{"formula": "V12Ga2NiPd", "sg": "Fm-3", "xc": "r2SCAN meta-GGA", "density of states within about 0.4 eV of the Fermi energy [states/eV per atom]": 1.102, "spin polarization around the Fermi energy [%]": 14.41, "largest atomic spin magnetic moment [μB]": 0.471, "ΔH_mix relative to V6GaNi (Pm-3) and V6GaPd (Pm-3) [meV per atom]": -7.766}
{"formula": "cubic Cr23C6", "sg": "Fm-3m, No. 225", "case": "N on the C site (N_C), 1 out of 6", "xc": "DFT-LDA", "density of states within about 0.4 eV of the Fermi energy [states/eV per atom]": 0.882}
{"formula": "orthorhombic AuCu4Sn3", "sg": "Pmm2, No. 25", "case": "neutral vacancy on the Sn sublattice (V_Sn) (site 1 of 3), cell size N_atoms = 32", "xc": "GGA-PBEsol", "density of states within about 0.4 eV of the Fermi energy [states/eV per atom]": 0.424}
{"formula": "tetragonal YbRh2Si2", "sg": "I4/mmm, No. 139", "case": "neutral vacancy on the Si sublattice (V_Si), cell size N_atoms = 25", "xc": "GGA-PBEsol", "remark": "doubtful", "density of states within about 0.4 eV of the Fermi energy [states/eV per atom]": 2.710}
{"formula": "ScZrRuIr", "sg": "F-43m", "case": "Hf substituting for Sc, 1 in 8", "xc": "r2SCAN meta-GGA", "density of states within about 0.4 eV of the Fermi energy [states/eV per atom]": 0.405}
{"formula": "orthorhombic TiTaIr2Co4", "sg": "Pmm2, No. 25", "case": "neutral antisite Ir on the Ti sublattice (Ir_Ti), cell size N_atoms = 32", "xc": "GGA-PBEsol", "density of states within about 0.4 eV of the Fermi energy [states/eV per atom]": 1.018}
{"formula": "rhombohedral Pd2Te3", "sg": "R-3c, No. 167", "xc": "HSE06 hybrid DFT", "density of states within about 0.4 eV of the Fermi energy [states/eV per atom]": 0.436}
{"formula": "trigonal HfNiAuAl", "sg": "P-3m1, No. 164", "xc": "rVV10", "density of states within about 0.4 eV of the Fermi energy [states/eV per atom]": 0.469}
{"formula": "tetragonal V2CuAl", "sg": "P4/mmm, No. 123", "xc": "HSEsol", "density of states within about 0.4 eV of the Fermi energy [states/eV per atom]": 0.633}
{"formula": "tetragonal TaWMo3", "sg": "I4mm, No. 107", "case": "vanadium on the W site, 1 out of 5", "xc": "r²SCAN+SOC", "density of states within about 0.4 eV of the Fermi energy [states/eV per atom]": 0.407}
{"formula": "Th3P4-type La3S4", "xc": "r²SCAN-L", "remark": "doubtful: the average over energy may be far from the value at the Fermi level itself, and can even change the other way", "density of states within about 0.4 eV of the Fermi energy [states/eV per atom]": 0.733}
{"formula": "Hf3Ti2N5", "sg": "I4/mmm", "case": "neutral Hf vacancy (site 2 of 2), 50-atom cell", "xc": "GGA-PBEsol", "density of states within about 0.4 eV of the Fermi energy [states/eV per atom]": 0.356}
{"formula": "PdRhSe3", "sg": "R-3", "case": "Nb substituting for Rh, 1 in 6", "xc": "WC", "density of states within about 0.4 eV of the Fermi energy [states/eV per atom]": 0.574}
{"formula": "Au3In4Sb2", "sg": "P3m1", "case": "Zn substituting for Au (next to 7 In and 1 Sb), 1 in 12", "xc": "r²SCAN+rVV10", "density of states within about 0.4 eV of the Fermi energy [states/eV per atom]": 0.322}
{"formula": "rhombohedral Y8GeAs4S3", "sg": "R-3m, No. 166", "xc": "HSE06 hybrid DFT", "density of states within about 0.4 eV of the Fermi energy [states/eV per atom]": 0.197}
{"formula": "Pd7InBi2Te2", "sg": "I4/mmm", "case": "neutral In-on-Te antisite, 24-atom cell", "xc": "DFT-LDA", "density of states within about 0.4 eV of the Fermi energy [states/eV per atom]": 0.399}